Simulation summary

r2SCAN meta-GGA run on Pd5Ga3 (Cmmm, No. 65) finished: elastic constant (C44) = 63.8 GPa, elastic constant (C55) = 65.7 GPa, elastic constant (C66) = 63.3 GPa
r2SCAN meta-GGA run on AlTi7N8 (Fm-3m) finished: formation energy = -1.8 eV per atom
r2SCAN meta-GGA run on YbSi3 (I4/mmm, No. 139) finished: reflectance (450 nm) = 59 %, reflectance (550 nm) = 63 %, reflectance (633 nm) = 63 %, reflectance (650 nm) = 63 %
r2SCAN meta-GGA run on Pd8AlSb2 (C2/m, No. 12) finished: plasma frequency = 4.38 eV, rms Fermi velocity = 5.92 ×10⁵ m/s, resistivity times mean free path = 16.0 ×10⁻¹⁶ Ω m², lowest plasma frequency = 3.55 eV, highest plasma frequency = 5.05 eV, resistivity times mean free path along best axis = 13.4 ×10⁻¹⁶ Ω m²
HSE06 hybrid DFT run on Rb3ErY2Se6 (C2/m, No. 12) (remark: 4f levels left out) finished: calculated least direct gap = 3.28 eV
r2SCAN meta-GGA run on ZrFe3Zn9 (C2/m, No. 12) finished: magnetic moment = 0.2 μB per atom
r²SCAN+U run on Rb3Mn2PaO8 (C2) finished: hole mass (along b) = 1.5 m_e, hole mass (at 2° from a) = 2.6 m_e, hole mass (at 2° from the normal to the ab plane) = 25 m_e
r²SCAN shifted to the HSE06 gap run on LaV3O9 (C2221, No. 20) finished: refractive index at 589 nm (along a) = 2.09, refractive index at 589 nm (along b) = 2.07, refractive index at 589 nm (along c) = 1.97
r²SCAN with spin–orbit coupling run on KSrBP2O8 (Cc) finished: valence spin splitting = 0.00 meV, conduction spin splitting = 0.00 meV
HSE06 hybrid DFT run on C5H12ClN (P21/c, No. 14) finished: calculated band gap = 4.8 eV
r2SCAN meta-GGA run on Ti8GaSi2 (C2/m, No. 12) finished: mean Bader charge (Ti) = 0.71 e, mean Bader charge (Ga) = -1.60 e, mean Bader charge (Si) = -2.04 e
r2SCAN meta-GGA run on FeRh6Al5 (Cmmm, No. 65) finished: elastic constant (C11) = 371 GPa, elastic constant (C12) = 124 GPa, elastic constant (C13) = 150 GPa, elastic constant (C22) = 365 GPa, elastic constant (C23) = 153 GPa, elastic constant (C33) = 345 GPa